Calculated properties

## SiO₂ with an amorphous structure, one Cl2 molecule, at the bottleneck of one simulation cell, within a ring of 9 Si and 9 O, centered 2.13 Å from the nearest atom of the unperturbed glass, shortest contact Cl···O 2.70 Å
r²SCAN+rVV10 results
remark: not checked against measurements; a learned potential made the glass
percolation barrier for permeation through the glass, measured from the free gas: 1.37 eV
diffusion energy barrier ΔE_diff (top of the easiest pathway through the glass, with the lowest-energy site as zero): 2.01 eV
ZPE correction to the permeation barrier: 0.04 eV